Simulation summary

PBEsol+D3(BJ) gives 6H-carborundum (-1% (10-10) biaxial strain) an elastic strain energy of 3.715 meV atom⁻¹ and an average of the two in-plane principal stresses (tension taken as positive) of -5.792 GPa. SCAN+rVV10 gives the sodium indium iodide NaIn2I3 [Immm, #71] (-3% (010) biaxial strain) an elastic strain energy of 11.31 meV atom⁻¹ and an average of the two in-plane principal stresses (tension taken as positive) of -1.797 GPa. EAM (force field) predicts that Heusler TiCo2Al [Fm-3m] (+3.6% biaxial strain in the (001) plane, other dimensions held) has an elastic strain energy of 21.18 meV atom⁻¹ and an average of the two in-plane principal stresses (tension taken as positive) of 6.015 GPa. BEEF-vdW predicts that beryllium dihydride [I-42d, #122] (-3.6% [100] uniaxial strain) has an elastic strain energy of 2.159 meV atom⁻¹ and a σ (uniaxial, tension positive) of -1.893 GPa. r2SCAN predicts that GeGa2O4 [Ama2] (-1% biaxial strain in the (010) plane) has an elastic strain energy of 1.354 meV atom⁻¹ and an average of the two in-plane principal stresses (tension taken as positive) of -1.482 GPa. MACE-MPA-0 (machine-learned potential) predicts that MnAu2Ga intermetallic [Fm-3m, #225] (+1.2% [110] uniaxial strain) has an elastic strain energy of 0.247 meV atom⁻¹ and a σ (uniaxial, tension positive) of 0.405 GPa. PET-MAD-S 1.6 (machine-learned potential) gives Cd2Zr3O8 [C2/m] (-2.4% uniaxial strain along [001]) an elastic strain energy of 4.262 meV atom⁻¹ and a σ (uniaxial, tension positive) of -3.663 GPa. PBEsol+D3(BJ) predicts that AlBP2 [P3m1, #156] (-2% [11-20] uniaxial strain) has an elastic strain energy of 3.956 meV atom⁻¹ and a σ (uniaxial, tension positive) of -3.895 GPa.